DFT results

Q: What does rev-vdW-DF2 give for the band of the umbrella of CH3 bonded to C (mixed with the wag of CH2 bonded to C and N; one mode per cell) at the reacting site after the step Si-H* + Hf(NEtMe)4 → Si-NEtMe* + HfH(NEtMe)3 on hydrogen-terminated silicon (100)-(2×1) with one hydrogen atom at each end of every dimer (1.2 nm² per periodic cell) (remark: the product may have lower forms)?
A: The harmonic wavenumber is 1352 cm-1.

Task: estimate the HSE06-D3(BJ)//r2SCAN+rVV10 result for the reaction Al* + 3 F* + 3 SiBr4(g) → Al vacancy + AlBr3(g) + 3 SiFBr3(g) at a top Al atom (originally bonded to 5 F) on a-AlF3 (1.39 nm² slab cell) (remark: r2SCAN+rVV10 missed its lab check on which materials etch; one site of one small amorphous model).
Answer: overall reaction energy per atom removed 3.11 eV

Q: What does r2SCAN meta-GGA give for an In atom (bonded to 5 O; 3.78 Å from the defect) at an O vacancy (charge +2; the missing O was bonded to 3 In and 1 Zn; nearest metals In at 2.3 Å, In at 2.4 Å, In at 2.4 Å, Zn at 2.7 Å and Ga at 3.6 Å) in amorphous oxide with a metal composition of In:Ga:Zn = 4:1:1 (remark: not checked against measurements; a learned potential made the glass; includes a lasting rearrangement of the glass; without the cell's charged background, about 0.2 eV higher per unit of positive charge; with the core hole its sign may differ)?
A: The initial-state In 1s binding-energy shift (relative to its element's mean in the defect-free film) is -0.38 eV and the initial-state In 1s binding-energy shift (relative to the same atom without the defect) is -0.09 eV.

Task: estimate the HISS result for the O-site F dopant in amorphous InGaZnO (In/Ga/Zn = 1/3/2) (O site, original bond lengths 1.89 Å (Ga) and 1.99, 1.99, 2.00 Å (Zn), Fermi energy at the CBM, relative to ½F2 and ½O2) (remark: a learned potential made the glass; not checked against measurements; one site in one model).
Answer: formation energy (charge +1) -0.18 eV

Task: estimate the HISS + one-dimensional multiphonon theory with HSE06 coupling result for Li substituting for Hf (LiHf) in monoclinic HfO2 [P21/c] (net spin moment: 2 μB for charge +1, 1 μB for charge 0) (remark: the same atoms are lower as another defect; the host also self-traps holes; from an extrapolated curve; near or past the s-wave limit, so it only shows fast capture; such values missed their lab check badly, and real capture can be far faster).
Answer: direct multiphonon capture cross-section at 300 K (hole capture at charge 0) 1e-14 cm²

Task: estimate the scalar-relativistic LDA result for an isolated system of one neutral indium atom and one neutral tin atom (zero of energy at infinitely separated atoms, lowest electronic state obtained) (remark: not checked against measurements).
Answer: interaction energy (0.35 Å apart) 9144.1 eV, interaction energy (0.4 Å apart) 6345.2 eV, interaction energy (0.45 Å apart) 4607.7 eV, interaction energy (0.5 Å apart) 3430.5 eV, interaction energy (0.6 Å apart) 1947.1 eV and interaction energy (0.7 Å apart) 1123.7 eV

Q: What does optB88-vdW//rev-vdW-DF2 give for the O-transfer step from adsorbed HCOO to the Mo(111) surface, HCOO* → HCO* + O* (remark: not checked against measurements)?
A: The reaction energy (each species adsorbed separately) is -0.25 eV.

Q: What does RPBE//rev-vdW-DF2 give for the reaction Ir(MeCp)(cod)* → Ir(cyclo[CCH2CH2CHCHCH2CH2CH])(MeCp)* + H* on Ir(211) (cod: 1,5-cyclooctadiene) (remark: this method puts whole depositions too far uphill)?
A: The reaction energy (each species adsorbed separately) is -1.44 eV.

Task: estimate the DFT (PBEsol) result for SrNiSn3 [I4mm] (r²SCAN geometry).
Answer: mean Fermi velocity 7.04 ×10⁵ m/s

Q: What does PBEsol ΔSCF on r2SCAN+rVV10 geometries give for a C atom (in C4H14N3Zr; bonded to 3 H and N; one of 4 alike) of the adsorbed product of the step N-Zr(NMe2)3* + NH3 → N-Zr(NH2)(NMe2)2* + HNMe2 (earlier: Zr(NMe2)4 binds at N-H and loses NMe2 as HNMe2) on β-Si3N4(0001) with 6.0 NH2 and 6.0 NH per nm² (coverage 0.67 per nm²) (remark: not checked against measurements; the product may have lower forms)?
A: The core-level C 1s binding-energy shift (relative to C bonded to 3 H and N in gaseous Zr(NMe2)4) is -1.76 eV.

Q: What does HSE06 hybrid DFT give for an O atom (bonded to 3 Ga at 1.83 to 1.92 Å; 5.8 Å into the β-Ga2O3 from the interface) in a stack of amorphous SiO2 on β-Ga2O3(-201) (remark: one small model of the interface)?
A: The intrinsic-atomic-orbital (IAO) charge of O (ground state) is -0.76 e.

Q: What does LAK ΔSCF on r2SCAN geometries give for a Zn atom (neighbours O at 1.87, 1.89 and 1.91 Å; nearest metal Ga at 2.98 Å; 2.7 Å from the defect) at an O vacancy (charge +2; the missing O was bonded to 1 In, 2 Ga and 1 Zn; nearest metals Ga at 2.2 Å, Ga at 2.2 Å, In at 2.3 Å, Zn at 2.7 Å and In at 3.3 Å) in a-InGaZnO4 (remark: not checked against measurements; a learned potential made the glass; without the cell's charged background, about 0.2 eV higher per unit of positive charge)?
A: The core-level Zn 2p binding-energy shift (relative to its element's mean in the defect-free film) is 0.66 eV.

Q: What does HSE06 hybrid DFT give for H interstitial near the amorphous ZrO2/amorphous Al2O3 interface (depth of 2.8 Å in amorphous ZrO2 from interface 1, 1 O neighbor(s) in charge state +1, 2 Zr neighbor(s) in charge state -1, EF = E_VBM of a-ZrO2, referenced to molecular H2) (remark: one site in one model; its depth differs with its charge; not checked against measurements)?
A: The formation energy (charge +1) is -3.49 eV.

Task: estimate the rev-vdW-DF2 result for SiH adsorbed on Si-terminated tetragonal WSi2(112) (slab cell with a surface area of 1.24 nm²) (remark: the surface itself rearranges).
Answer: work function (2.4 per nm²) 4.43 eV, mean Bader charge per adsorbate (2.4 per nm²) 0.05 e, work function (4.8 per nm²) 4.46 eV, mean Bader charge per adsorbate (4.8 per nm²) 0.03 e, work function (10.5 per nm²) 4.44 eV and mean Bader charge per adsorbate (10.5 per nm²) -0.01 e

Q: What does r2SCAN meta-GGA give for an O atom (bonded to 4 In; 3.79 Å from the defect) at an O vacancy holding two H (charge 0; as two H on metals; the missing O was bonded to 3 In; nearest metals In at 1.7 Å, In at 2.3 Å, In at 2.3 Å, In at 3.1 Å and In at 3.6 Å) in amorphous oxide with a metal composition of In:Ga:Zn = 10:1:1 (remark: such values missed their lab check; a learned potential made the glass)?
A: The quadrupole coupling C_Q of ¹⁷O is 1.98 MHz and the field-gradient asymmetry η is 0.46.

Task: estimate the HSE06 hybrid DFT result for an As–Ge defect pair (AsSi–GeSi) in alpha-quartz SiO2 [P3221] (charge 0, spin 1/2, about C1 symmetry, nucleus: O with 1 Si at 1.63 Å and 1 As at 1.81 Å, 1.81 Å from the atom with the most spin) (remark: this charge is never the stable one).
Answer: principal ¹⁷O hyperfine value (smallest in size) -60.2 MHz, principal ¹⁷O hyperfine value (middle in size) -60.6 MHz, principal ¹⁷O hyperfine value (largest in size) -189 MHz and core-polarization part of the isotropic ¹⁷O hyperfine coupling 34.9 MHz

Task: estimate the r2SCAN meta-GGA result for Li on an interstitial site at the growth-type I1 stacking fault on (0001) in AlN [P63mc] (q = +1).
Answer: Bader charge of Li (on the lowest site in the fault) 0.82 e, distance from Li to its nearest atom (on the lowest site in the fault) 1.841 Å, Bader charge of Li (far from the fault) 0.84 e and distance from Li to its nearest atom (far from the fault) 1.919 Å

Q: What does r2SCAN meta-GGA give for an O atom (neighbours Zn at 1.94 Å (which has 4 O), In at 2.07 Å (5 O), In at 2.11 Å (5 O); 2.54 Å from the defect) at interstitial H (charge -1; as H on metal; nearest metals Ga at 1.6 Å, In at 2.2 Å, Zn at 2.5 Å, In at 3.4 Å and Ga at 3.5 Å) in amorphous In-Ga-Zn oxide (In:Ga:Zn = 1:1:4) (remark: not checked against measurements; a learned potential made the glass; usually not the lowest form at this charge; includes a lasting rearrangement of the glass; without the cell's charged background, about 0.2 eV higher per unit of positive charge; with the core hole its sign may differ)?
A: The initial-state O 1s binding-energy shift (relative to its element's mean in the defect-free film) is -0.43 eV and the initial-state O 1s binding-energy shift (relative to the same atom without the defect) is -0.42 eV.

Task: estimate the r2SCAN on r2SCAN+rVV10 geometries result for Sc_Ga + Sc_Ga defect pair at the 180° domain wall parallel to (10-10) in hexagonal wurtzite GaN (IDB* inversion domain boundary, zigzag, net defect charge 0e, x, y, z = (0.333, 0.667, 0) and (-0.333, 0.333, -0.5) in the nonpolar parent phase, one defect in every 99 Å² of boundary) (remark: not checked against measurements).
Answer: binding energy to the wall (positive if they attract) 0.222 eV and size of its energy difference between the two domains 0.000 eV

Q: What does r2SCAN+rVV10 give for the reaction Al(acac)3* + 3 H* (on O) → Al vacancy holding 3 H + Al(acac)3(g) at a top Al atom (originally bonded to 3 O) on α-Al2O3 (0001), clean surface (1.37 nm² slab cell) (remark: not checked against measurements; a state may be metastable; crowded by its periodic images)?
A: The desorption energy of the etch product is 4.63 eV.

Task: estimate the scalar-relativistic r2SCAN result for a free pair of neutral barium atoms (spin treatment: unrestricted, state: lowest found).
Answer: expectation value of S² (1.4 Å apart) 12.01, expectation value of S² (1.5 Å apart) 12.01, expectation value of S² (1.6 Å apart) 1.00, expectation value of S² (1.8 Å apart) 2.31, expectation value of S² (2 Å apart) 2.01 and expectation value of S² (2.2 Å apart) 2.01

Q: What does B2GP-PLYP-D3(BJ)//ωB97X-D3(BJ) give for gaseous Zr(OiPr) (name: isopropoxozirconium) (remark: not checked against measurements; spin-contaminated)?
A: The vertical ionization energy is 5.82 eV, the adiabatic ionization energy is 5.76 eV, the vertical electron affinity is 0.09 eV, the adiabatic electron affinity is 0.22 eV and the anion vertical detachment energy is 0.38 eV.

Task: estimate the ωB97M-V//ωB97X-D3(BJ) result for the gas-phase dissociation GaCl(NMe2)2⁻ → Ga(NMe2)2 + Cl⁻ (remark: not checked against measurements).
Answer: dissociation energy at 0 K 1.61 eV

Q: What does transition-state theory on r2SCAN+rVV10 give for the reaction HfCp(NMe2)3 → C11H22HfN3* + H* (by C-H scission; HfCp(NMe2)3 = (cyclopentadienyl)tris(dimethylamido)hafnium) at a full inhibitor layer of CF3COOH (bound by CF3COOH → C2O2F3* + ½ H2; 6.1 per nm²), less one molecule per cell, on Cu(111) (clean surface) (cell footprint 1.48 nm², gas pressure set to 10 Pa) (remark: not checked against measurements; a product has no bond to the surface, and might desorb; an unconfirmed saddle; assumes that the H is carried off; the adsorbed precursor is ionized, so this holds only at about one per cell; the inhibitors move aside, over an unknown barrier; with estimated vibrations)?
A: The log10 of the net rate per site in s⁻¹, ignoring competing reactions (150 °C) is -0.8, the log10 of the net rate per site in s⁻¹, ignoring competing reactions (250 °C) is -1.1 and the log10 of the net rate per site in s⁻¹, ignoring competing reactions (350 °C) is -1.3.

Q: What does B2GP-PLYP-D3(BJ)//ωB97X-D3(BJ) give for the loss of F⁻ from MoF(OH) on gas-phase electron attachment to leave neutral Mo(OH) (remark: not checked against measurements)?
A: The thermochemical threshold energy at 0 K is 2.07 eV.

Task: estimate the DD-RSH-CAM result for Fe on Ge's site in GeSi3 [P-4m2] (an ordered alloy) (remark: this method missed its lab check on levels).
Answer: zero phonon line (hole capture at charge -1) 0.61 eV, relaxation energy (hole capture at charge -1) 0.03 eV, emission peak if radiative (hole capture at charge -1) 0.58 eV and emission width at 300 K (hole capture at charge -1) 0.09 eV

Task: estimate the r2SCAN on HSE06 geometries result for a carbon–silicon divacancy (VC–VSi) in 3C-SiC (3C polytype, charge 0, spin 1, about C3v symmetry, nucleus: Si with 4 C at 1.88 to 1.89 Å, 4.72 Å from the atom with the most spin, mean of 3 alike) (remark: the isotropic part lacks core polarization).
Answer: isotropic ²⁹Si hyperfine coupling a 0.97 MHz and axial ²⁹Si hyperfine coupling b (A∥ = a + 2b) -0.08 MHz

Q: What does r2SCAN on r2SCAN+rVV10 geometries give for the reaction Si-C + HF → Si-F + H-C of one molecule with one Si-C bond in Si28B24N54C8H10 model of amorphous SiBCN with 8 at.% hydrogen (for one representative 1.9 Å Si–C bond, attacked Si coordinated by 3 N and 1 C, leaving C by 2 B and 2 Si, at 99°, 107° and 119° to the breaking bond) (remark: the same calculation in r2SCAN+rVV10 missed its lab check on reaction energies; the glass is a bond-switching model; other bonds change too; this glass's gap and easiest reactions may be those of defects; the molecule splits at another bond first)?
A: The reaction energy (from the free gas and the empty glass, negative if favourable) is -0.03 eV.

Q: What does RPBE//rev-vdW-DF2 give for the reaction Ru(chd)(CO)3* + O* → Ru(CO)3* + cyclo[CH(O)CH2CH2CHCHCH]* on Ru(10-15) (chd: 1,3-cyclohexadiene) (remark: the barrier may be far too high, as the path may not begin at the reactant's lowest pose; only an estimate, as no saddle converged)?
A: The activation barrier from the separately adsorbed reactants is 2.71 eV.

Q: What does r2SCAN meta-GGA give for Al-substituted wurtzite Zn0.67Mg0.33O (cation-site fraction 8.33%) with compensating cation vacancies (cation-site fraction 4.17%) (cell and ions relaxed to zero stress, single Zn26Mg16Al4O48 SQS cell) (remark: not checked against measurements)?
A: The electromechanical coupling kt² is 18.2 %.

Task: estimate the DFT (PBEsol) result for rutile-type TiO2 ((110) film strained 25% of the way to the lattice of RhO2, space group Ima2, the ideal rutile cell's axes a ≤ b, single domain at 0 K and fixed strain) (remark: the same calculation in r2SCAN+rVV10 missed its lab check; its symmetry isn't settled; undoped rutile TiO2 comes out much too soft).
Answer: permittivity between fields of ±1 MV/cm (normal to the film) 276, polarization induced by 1 MV/cm (normal to the film) 24.33 μC/cm² and energy density stored at 1 MV/cm (normal to the film) 8.53 J/cm³

Task: estimate the r2SCAN meta-GGA result for the 12 non-hydroxyl O atoms (those within 4 Å of the defect) at interstitial H (charge +1; as a hydroxyl; nearest metals Zn at 2.5 Å, Zn at 2.5 Å, In at 2.7 Å, Zn at 2.7 Å and In at 3.0 Å) in amorphous In-Ga-Zn oxide (In:Ga:Zn = 2:1:3) (remark: not checked against measurements; a learned potential made the glass; without the cell's charged background, about 0.2 eV higher per unit of positive charge).
Answer: mean initial-state O 1s binding-energy shift (relative to the same atoms without the defect) -0.02 eV